Simulation summary

magnesium oxide [Fm-3m, cubic], nitrogen substitutional on oxygen, charge 0, spin 1/2, about D3d symmetry, nucleus: Mg with 5 O at 2.07 to 2.12 Å and 1 N at 2.14 Å, 2.14 Å from the atom with the most spin, mean of 6 alike; PBEsol on HSE06 geometries (remark: the isotropic part lacks core polarization); isotropic HFCC of magnesium-25 0.36 MHz; magnesium-25 anisotropic HFCC b defined by A∥ = a_iso + 2b -0.73 MHz